{"formula": "amorphous InGaZnO4 (cooled at 3 K/ps)", "case": "Ga atom (bonded to 4 O at 1.85 to 1.95 Å), defect-free, quenched sample 7", "xc": "r2SCAN", "remark": "such values missed their lab check; a learned potential made the glass", "quadrupole coupling C_Q of ⁷¹Ga [MHz]": -13.1, "field-gradient asymmetry η": 0.82}